stannite Cu2HgSnSe4 was studied in DFT (PBEsol), where its heat of formation equals -0.27 eV/atom.
Cr3Fe2Ir4 (space group Immm) was studied in DFT (PBEsol) (remark: not the ground state; doubtful: the cell and its end members may not have kept one structure), where its mixing enthalpy with respect to I4/mmm Fe5Ir4 and I4/mmm Cr5Ir4 equals -39.17 meV per atom.
Within HSE06 hybrid DFT, a neutral Ge monovacancy (5-fold site) in Sr2Pd4Ge3Si (space group P-4m2) (supercell of 30 atoms) is found to have a N(E) within ~0.4 eV of EF of 0.349 states/eV per atom.
Within HISS+SOC, the (001) surface of CdHfF6 (space group Fm-3m) (12.6 Å film) is found to have a calculated bandgap energy of 8.45 eV.
Within HSE06 hybrid DFT, a neutral S antisite on the Se site (site 1 of 4) in Ge6SSe4Te (space group P3m1) (vs. pure elements, 36 atoms/cell) is found to have an energy of formation of 0.12 eV.
IrCo2 (space group C2/m) was studied in GAM (remark: doubtful), where its atomic volume equals 12.4 Å³ per atom.
MoAsP (space group P1) was studied in DFT-LDA, where its N(E) within ~0.4 eV of EF equals 0.228 states/eV per atom.
Zr3PtCu2Al3 (space group P-62m) was studied in EAM (force field) (remark: doubtful: it relaxed to a cell whose proportions differ from the given one's by over 8%; without LO-TO splitting), where its highest optical phonon frequency at Γ equals 336 cm-1.